According to r²SCAN+rVV10, C14H20N2O10 in #2 has an electron DOS effective mass of 9.5 mₑ, a conduction band effective density of states Nc at 300 K of 7.3e+20 per cm³, a gap to the next-higher conduction band of 0.15 eV, a hole mass of 9.0 mₑ, an effective hole mass for density of states calculations of 8.8 mₑ and an effective density of states in the valence band at 300 K of 6.5e+20 per cm³. At the DFT (r2SCAN) level, Na5PuO6 in C2/m shows an electron DOS effective mass of 5.7 mₑ, a conduction band effective density of states Nc at 300 K of 3.4e+20 per cm³, an energy offset of the next same-spin conduction band of 0.02 eV, a ΔE from CBM to opposite-spin CBM of 0.16 eV, a hole mass of 4.4 mₑ and an effective hole mass for density of states calculations of 5.1 mₑ.